Simulation summary

LaGaBi2(30-31) slab (space group P6/mmm)
functional: RPBE
RPBE molecular adsorption energy of CO2: -0.77 eV